Computed values

We ran ωB97M-V//r2SCAN+rVV10 with a CCSD(T) cluster correction on the etch step (*O)2Si(OH)2 + HF(g) + H2O(g) → (*O)SiF(OH)2 + *OH + H2O(g) (HF breaking the Si-O back bond, with H2O as the proton's relay) on hydroxylated low-quartz SiO2(0001) with 9.7 geminal Si-OH per nm² (1.44 nm² slab cell) (remark: not checked against measurements) and found that its co-adsorption energy of both molecules before reaction (negative if bound) is -0.89 eV, its net reaction energy including product desorption, relative to the separated reactants is 0.54 eV and its reaction energy from the separated reactants to the adsorbed products, before desorption is -0.02 eV.